Calculated properties

Crystal, Space group, System, Theory, Remark, Result
Ni5AlSe2, -, "neutral nickel-on-aluminum antisite defect (Ni_Al) in a sheet, 32-atom cell, μ_i = μ_i(pure element)", r²SCAN, -, formation enthalpy 2.63 eV
MnP-type molybdenum monoarsenide, -, -, PBEsol, -, atomic volume 15.9 Å³ per atom
In2HfSe3, P21/m, -, HISS+SOC, -, calculated energy band gap 0.67 eV
Mg2CrCo3S8, R-3m, "neutral Mg vacancy, 28-atom cell, from the pure elements", MS-B86bl, not the ground state; doubtful: it includes the strain energy of another functional's geometry, formation enthalpy 3.93 eV
SrBiO3, R-3, -, HSE12, -, calculated energy band gap 1.41 eV
ZrTeS4, C2/m, "freestanding sheet, 3 layers thick", rVV10, -, orientationally averaged effective hole mass (harmonic average) 0.229 mₑ
Ba2Mn3As2O2(100) slab, I4/mmm, thickness t = 7.8 Å, HSE06, not the ground state; doubtful, electron work function 3.06 eV
MgLa2Al7, P-4m2, -, MS1, -, DOS within ~0.4 eV of E_F 0.437 states/eV per atom
CaIrSn, P31m, "neutral tin vacancy (V_Sn), 27-atom cell, μ_i = μ_i(pure element)", BEEF-vdW, doubtful: it includes the strain energy of another functional's geometry, formation enthalpy 2.06 eV
Ti2In3, P4/m, "(110) surface, 9.5 Å film", PBEsol, -, electron work function 4.16 eV
In3WO3F3, R3, -, rSCAN, doubtful: it includes the strain energy of another functional's geometry, formation enthalpy -1.96 eV per atom
CoPd2, Immm, "(001) surface, 12.1 Å film", AM05, -, electron work function 4.50 eV
SrZn2F6(010) slab, C2/m, thickness t = 4.0 Å, HSE06, -, conduction band minimum below the vacuum level 2.52 eV
Ta2MoPd(110) slab, P4/mmm, thickness t = 9.1 Å, HSE06, -, electron work function 4.53 eV
Y6VO12, R-3, "neutral interstitial copper atom (Cu_i), 38-atom supercell", PBEsol, -, spin polarization near the Fermi level -77.68 %; largest local magnetic moment (spin contribution) 0.554 Bohr magnetons
RuTlOCl4, C2/m, -, LDA, -, calculated energy band gap 0.00 eV